- a-InGaZnO4 obtained at a quenching rate of 3 K ps⁻¹, O atom (neighbours Ga at 1.83 Å (which has 4 O), Ga at 1.93 Å (5 O), Zn at 2.04 Å (4 O)), quenched structure 4, no defects, broadening of 1 eV, energy axis shifted so the ZnO peak matches experiment: r²SCAN with a full core hole (remark: such values missed their lab check; a learned potential made the glass) onset of the O K-edge absorption (where the cross-section reaches 0.25 Mb) 532.24 eV, centroid of the O K-edge absorption (over 528 to 548 eV) 538.66 eV, peak energy of the O K-edge absorption (1st of 4 peaks) 534.3 eV, peak energy of the O K-edge absorption (2nd of 4 peaks) 537.6 eV, peak energy of the O K-edge absorption (3rd of 4 peaks) 539.1 eV, peak energy of the O K-edge absorption (4th of 4 peaks) 545.5 eV